First-principles data

| formula | case | theory | remark | reaction energy relative to the gas-phase molecule and the pristine glass (negative = exothermic) [eV] |
|---|---|---|---|---|
| SiN:H (Si-rich, amorphous, H content 13 at.%, model Si$_{52}$N$_{56}$H$_{16}$) | reaction Si-N + H2O → Si-OH + H-N of one molecule with one Si-N bond, at one 1.81 Å bond picked for a low product, with the attacked Si bonded to 1 H, 2 N and 1 Si, and the leaving N to 3 Si at angles of 107° and 133° to the bond | rev-vdW-DF2 on r²SCAN+rVV10 geometries | the same calculation in r2SCAN+rVV10 missed its lab check on reaction energies; the glass is a bond-switching model; includes a lasting rearrangement of the glass | -1.08 |